Calculated properties

Ta$_{2}$V$_{4}$O$_{9}$(01-12) (P-3c1) / DFT-r2SCAN (remark: on (01−12), next to O and V) / barrier to splitting gaseous H2 in r2SCAN 0.18 eV / barrier to splitting adsorbed H2 in r2SCAN 0.55 eV / transition-state energy for splitting H2 in r2SCAN 0.18 eV / energy of H2's fragments side by side in r2SCAN -0.24 eV
LiNiAu$_{6}$(001) (P4/mmm) / DFT-r2SCAN (remark: on the second side of (001), next to Au) / barrier to splitting gaseous H2 in r2SCAN 0.82 eV / energy of H2's fragments side by side in r2SCAN 0.22 eV / transition-state energy for splitting H2 in r2SCAN 0.82 eV
CoPS (P213), (100) surface / DFT-r2SCAN (remark: on (100), next to Co and P) / barrier to splitting gaseous H2 in r2SCAN 0.26 eV / barrier to splitting adsorbed H2 in r2SCAN 0.57 eV / transition-state energy for splitting H2 in r2SCAN 0.26 eV / energy of H2's fragments side by side in r2SCAN -0.96 eV
MgPd5Si (P4/mmm), (001) surface / DFT-r2SCAN (remark: on the MgPd side of (001), with the saddle 0.24 eV below the gas) / barrier to splitting gaseous H2 in r2SCAN 0 eV
Sm$_{3}$Pd$_{3}$Ga$_{8}$(001) (Immm) / DFT-r2SCAN (remark: on (001), with the saddle 0.07 eV below the gas) / barrier to splitting gaseous H2 in r2SCAN 0 eV
ZrPdAu$_{2}$(201) (Pmmn) / DFT-r2SCAN (remark: on (201), next to Au and Zr) / barrier to splitting gaseous H2 in r2SCAN 0.08 eV / barrier to splitting adsorbed H2 in r2SCAN 0.38 eV / transition-state energy for splitting H2 in r2SCAN 0.08 eV / energy of H2's fragments side by side in r2SCAN -0.49 eV
K2NiF4-type Sr$_{2}$RuO$_{4}$(001) / DFT-r2SCAN (remark: on (001), next to O and Sr) / barrier to splitting gaseous H2 in r2SCAN 0.1 eV / barrier to splitting adsorbed H2 in r2SCAN 0.27 eV / transition-state energy for splitting H2 in r2SCAN 0.10 eV / energy of H2's fragments side by side in r2SCAN 0.08 eV
Li$_{2}$RhSb(111) (F-43m) / DFT-r2SCAN (remark: on the second side of (111), nearest to Rh) / barrier to splitting gaseous H2 in r2SCAN 0.13 eV / barrier to splitting adsorbed H2 in r2SCAN 0.19 eV / transition-state energy for splitting H2 in r2SCAN 0.13 eV / energy of H2's fragments side by side in r2SCAN -0.72 eV
Cu2PtSiSe4(001) slab (I-42m) / DFT-r2SCAN (remark: on (001), next to Cu and Pt) / barrier to splitting gaseous H2 in r2SCAN 0.4 eV / transition-state energy for splitting H2 in r2SCAN 0.40 eV
TlCu6Pd25S14 (Cm), (001) surface / DFT-r2SCAN (remark: on the Pd side of (001), next to Cu and Pd) / barrier to splitting gaseous H2 in r2SCAN 0.37 eV / energy of H2's fragments side by side in r2SCAN 0.30 eV / transition-state energy for splitting H2 in r2SCAN 0.37 eV
GaZr$_{2}$AsTeS(001) (P-4m2) / DFT-r2SCAN (remark: on (001), nearest to Te and Zr) / barrier to splitting gaseous H2 in r2SCAN 2.03 eV / transition-state energy for splitting H2 in r2SCAN 2.03 eV
BaV$_{4}$O$_{10}$(001) (C2/m) / DFT-r2SCAN (remark: on (001), next to O and V) / barrier to splitting gaseous H2 in r2SCAN 1.58 eV / transition-state energy for splitting H2 in r2SCAN 1.58 eV / energy of H2's fragments side by side in r2SCAN 1.49 eV
Y$_{5}$Ru$_{2}$Rh$_{2}$(001) (I4/mmm) / DFT-r2SCAN (remark: on (001), with the saddle 0.06 eV below the gas) / barrier to splitting gaseous H2 in r2SCAN 0 eV
LiRh$_{5}$In$_{6}$(001) (Pmmn) / DFT-r2SCAN (remark: on (001), nearest to Rh) / barrier to splitting gaseous H2 in r2SCAN 0.12 eV
ScIn2O2 (R-3m), (0001) surface / DFT-r2SCAN (remark: on (0001), next to In) / barrier to splitting gaseous H2 in r2SCAN 2 eV / transition-state energy for splitting H2 in r2SCAN 2.00 eV / energy of H2's fragments side by side in r2SCAN 2.00 eV
BaMnO$_{2}$(0001) (P3$_{1}$21) / DFT-r2SCAN (remark: on (0001), next to Ba and O) / barrier to splitting gaseous H2 in r2SCAN 0.22 eV / transition-state energy for splitting H2 in r2SCAN 0.22 eV
Rh$_{2}$SnAs(011) (P2$_{1}$/m) / DFT-r2SCAN (remark: on (011), nearest to Rh) / barrier to splitting gaseous H2 in r2SCAN 0.04 eV
ScGe(010) (Cmcm) / DFT-r2SCAN (remark: on (010), next to Sc) / barrier to splitting gaseous H2 in r2SCAN 0.48 eV / barrier to splitting adsorbed H2 in r2SCAN 0.70 eV / transition-state energy for splitting H2 in r2SCAN 0.48 eV / energy of H2's fragments side by side in r2SCAN -0.17 eV
HfGeTe(001) (P4/nmm) / DFT-r2SCAN (remark: on (001), next to Hf and Te) / barrier to splitting gaseous H2 in r2SCAN 1.94 eV / transition-state energy for splitting H2 in r2SCAN 1.94 eV